Calculated properties

## Hf$_{4}$MnN$_{2}$ in Cmcm
r²SCAN results
formation energy: -1.1 eV atom⁻¹